formula & symmetry & case & functional & remark & average in-plane stress (σxx + σyy)/2 (tensile > 0) [GPa] \\
\hline
body-centered cubic Li & - & -2.25% biaxial strain in the (111) plane, other dimensions held & MEAM (force field) & - & -0.385 \\
Ga3NP2 & I-4m2 & +1.5% biaxial strain in the (001) plane & PBEsol & doubtful & 2.384 \\